compound; system; theory; remark; result
O at the asymmetric 60° grain boundary (-9 3 4)/(-5 -1 20) in C11b MoSi2; lowest arrangement found, 3.32 solute atoms per nm²; r2SCAN; "the solute changed the boundary's structure; a lower structure may exist"; "shortest oxygen-silicon distance 1.67 angstrom; mean QTAIM charge of the O solute atoms -1.59 e; mean Voronoi volume of the oxygen solutes 12.1 Å³"
interstitial O at the Σ5 (310)[001] symmetric tilt grain boundary in fluorite CoSi2; 1.12 solute atoms per nm²; r2SCAN; a lower structure may exist; "shortest oxygen-silicon distance 1.71 angstrom; net atomic charge of the O solute from Bader analysis -1.79 e; grain boundary expansion relative to the clean boundary, measured along the boundary normal 0.03 angstrom"